DFT results

| formula | space group | theory | result |
|---|---|---|---|
| Ta3VCrN5 | R3m | DFT-r2SCAN | volumetric mass density 11.74 g/cm3; average nearest-neighbor distance ⟨d_NN⟩ 2.125 Å; length of lattice vector a 3.098 Å; lattice constant c 36.53 Å; avg. NN distance at the Ta site (6 neighbors) 2.181 Å |
| GaAlTe3 | Cmc2_1 | AK13 | calculated band gap E_g 1.6 eV |